{"formula": "adsorbed atomic H on Co/Si-terminated, (100)-oriented CoSi predosed with Si to a coverage of 12.8 × 10¹⁴ adatoms/cm²", "case": "1.56 nm² of surface per periodic cell", "xc": "RPBE//rev-vdW-DF2", "remark": "the same calculation in rev-vdW-DF2 missed its lab check on clean surfaces; the clean surface's cell may differ in width", "change in adsorbate binding energy from the clean surface (positive = weakened, negative = strengthened) [eV]": -0.41}
{"formula": "diamond (C)", "case": "Ni_C, lowest-energy structure taken separately for each charge", "xc": "DD-r2SCAN", "remark": "the spin is unsure", "E(0/-1) - E_VBM [eV]": 2.67, "pressure coefficient of the (0/-1) transition level relative to the valence band maximum [meV/GPa]": 5, "pressure coefficient of the (0/-1) transition level relative to the conduction band, as depth below the CBM [meV/GPa]": 0, "expt.": "C (diamond, Fd-3m): defect level above the valence band = 3 eV (for Ni, substitutional Ni, 0/- transition (acceptor), photo-EPR)"}